Simulation summary

C₂Br₃N in P2₁/c, under an applied pressure of 1.5 GPa
functional: r2SCAN+D3(BJ)
lattice constant a: 5.057 Å
lattice constant b: 12.90 Å
lattice constant c: 8.433 Å
density: 3.352 g/cm³
mean distance to the nearest neighbour: 1.596 Å